Computed values

compound	space group	case	functional	remark	theoretical E_gap [eV]	measured
MoTaO₄	Cmmm	(100)-oriented surface, t_film = 13.9 Å	HSE06 hybrid DFT	-	0.0	-
LiCuIn4AsPS4	Pmn21	-	PBEsol+D3	doubtful: the gap is so narrow that the bands may be crossed or inverted	0.1	-
AlIn₂As₃	P6₃mc	(10-10)-oriented surface, t_film = 7.3 Å	HSE06 hybrid DFT	-	1.6	-
Cu₂AgSrSb₂	P-3m1	(10-10)-oriented surface, t_film = 3.8 Å	HSE06 hybrid DFT	-	0.0	-
Al₃In₂P₅	C2	(100)-oriented surface, t_film = 8.9 Å	HSEsol	-	1.5	-
Ca4Ag2AuBi	R-3m	-	HISS	-	0.0	-
Ba₃Na₃AsSb₂	-	slab model of the (10-10) surface, thickness ≈ 7 Å, indices referred to the ordered cell, Ca substituted for the outermost Ba	HSE06 hybrid DFT	-	0.6	-
AlTa₂O₆	P4₂/mnm	(100)-oriented surface, t_film = 4.6 Å	DFT-LDA	-	0.0	-
TiSnSb	Fddd	(100) surface, 8.2 Å film	HSE12	-	0.0	-
SrIrZn2	R-3m	-	HSE03	-	0.0	-
Cs₃H₂F	I4/mmm	(100)-oriented surface, t_film = 10.8 Å	HSEsol	-	2.6	-
Pd₂Pt₃Fe₄	C2/m	-	HSE12s	-	0.0	-
GaVO₃	Cmcm	(010)-oriented surface, t_film = 18.1 Å	HSE06 hybrid DFT	not the ground state; doubtful: the cells may be in different spin or electronic states, so their differences needn't come from the stated change	2.9	-
Al₂AuZr	-	slab model of the (001) surface, thickness ≈ 13 Å, indices referred to the ordered cell, In substituted for the outermost Al	optB88-vdW	-	0.0	-
Ca2SnO4	Pbam	(100) surface, 14.3 Å film	HSE12s	-	3.3	bulk Ca2SnO4 (Pbam): band gap = 5.05 eV
CuGeNO	Pmc2₁	(110)-oriented surface, t_film = 8.4 Å	DFT (PBEsol)	-	0.0	-
TiNa₂TeO₆	R-3	-	DFT (PBEsol)	-	2.0	-
Al₃InN₄	R3m	-	DFT-LDA	-	1.4	-
Pd₄WV	P4/mmm	(110)-oriented surface, t_film = 5.8 Å	DFT (PBEsol)	-	0.0	-
La₄GeSb	P2₁/m	-	r2SCAN meta-GGA	-	0.0	-
Y₃C₂	-	slab model of the (11-20) surface, approx. thickness 7 Å, Lu instead of the outermost Y	HSE06 hybrid DFT	-	0.0	-
Mo₃NbTa₂	P4/mmm	-	HSE06 hybrid DFT	-	0.0	-
ZnSc₃N	Cmcm	-	HISS	-	0.0	-
BiLa₂O₂	Fmmm	-	TM	-	0.0	-
La₄Mg₄N₄SO₃	Cm	-	HSE06 hybrid DFT	-	1.9	-
NbTa₄Te₄	I4/m	-	DFT (PBEsol)	-	0.0	-
Mo₃Nb₂Si₁₀	Fmmm	(010)-oriented surface, t_film = 8.0 Å	HSE06 hybrid DFT	-	0.0	-
NaRhSe2	R-3m	(11-20) surface, 9.4 Å film	TM	-	0.0	-
BaCaCuO3	C2/m	(100) surface, 18.6 Å film	r2SCAN meta-GGA	-	0.0	-
La₂BaSe₃	P-3m1	(10-10)-oriented surface, t_film = 15.0 Å	HSE06 hybrid DFT	-	0.0	-
Cr₂Ta₂O₁₁	R-3m	-	N12-SX	-	3.2	-
Ca3Zn2Ge4	C2/m	(010) surface, 8.4 Å film	r2SCAN+D3(BJ)	-	0.0	-